## one N atom filling a single Ta vacancy 0.8 Å beneath the Si-terminated (10-12) facet of TaSi2, N relaxes off the site
rev-vdW-DF2 results
remark: a host atom moved far off its site; metastable, as a structure with a displaced host atom lies lower
N z-coordinate relative to the top atoms of the clean slab (positive towards vacuum): -1.32 Å
off-site relaxation distance of nitrogen: 1.55 Å
N–Si nearest-neighbour distance: 1.79 Å
N–Ta nearest-neighbour distance: 1.98 Å
partial charge on N from Bader analysis: -1.88 e
largest shift in a host atom's position: 1.41 Å

## the gas-phase dissociative ionization e⁻ + GaMe2(OH) → GaMe(OH)⁺ + CH3 + 2 e⁻
r2SCAN-D4//ωB97X-D3(BJ) results
remark: not checked against measurements
Eth (thermochemical, 0 K): 9.74 eV

## Mn-doped tetragonal (P42/nmc) ZrO2 with Mn on 9.38% of cation sites and compensating vacancies on 4.69% of O sites, stress-free, one quasi-random Zr29Mn3O61 cell
r2SCAN results
remark: not checked against measurements; an electronic state is unsure
smallest of the three pseudocubic lattice parameters: 5.093 Å
middle pseudocubic lattice parameter: 5.096 Å
longest pseudocubic lattice constant: 5.163 Å

## single Rh adatom on β-Si3N4(10-10) with 4.5 NH2 and 4.5 NH per nm², unreacted with the surface
HSE06+D3(BJ)//r2SCAN+rVV10 results
remark: the same calculation in r2SCAN+rVV10 missed its lab check; an atom lies within the surface
binding energy relative to the free atom (positive = bound): 1.92 eV

## amorphous indium-gallium oxide (3:1 In:Ga), O atom (bonded to 4 In; 3.93 Å from the defect) at interstitial H (charge +1; as a hydroxyl; nearest metals In at 2.5 Å, In at 2.6 Å, In at 2.8 Å, In at 2.9 Å and In at 2.9 Å)
LAK on r2SCAN geometries results
remark: such values missed their lab check; a learned potential made the glass
¹⁷O quadrupolar coupling constant C_Q: 3.94 MHz

## dissociation of Al(CH3)2Cl* into Al(CH3)2* and Cl* on the Al-terminated θ-CuAl2(001) surface precovered with 10.9 N atoms/nm², 1.46 nm² cell
r2SCAN+rVV10//rev-vdW-DF2 results
remark: this method puts whole depositions too far uphill; the surface itself rearranges; may include a further rebuilding of the surface
ΔE_rxn (species adsorbed separately): 0.82 eV

## atomic Pt overlayer on Si-terminated PtSi(011), with axes b < a < c, 1.58 nm² cell
r2SCAN+rVV10//rev-vdW-DF2 results
remark: not checked against measurements; the surface itself rearranges; at best metastable in rev-vdW-DF2; may be far too high, as forms that rebuild the surface were set aside
integral formation energy per adsorbate at 12.7 nm⁻², Pt(s) reference: -0.09 eV

## InGaZnO4 in the amorphous phase, O atom (bonded to 2 In, 1 Ga and 1 Zn; 3.70 Å from the defect) at an O vacancy (charge 0; the missing O was bonded to 2 In and 1 Zn; nearest metals In at 1.8 Å, In at 1.8 Å, Zn at 2.9 Å, Zn at 3.4 Å and Ga at 3.6 Å)
r2SCAN results
remark: such values missed their lab check; a learned potential made the glass
¹⁷O quadrupolar coupling constant C_Q: -1.27 MHz
η (EFG): 0.49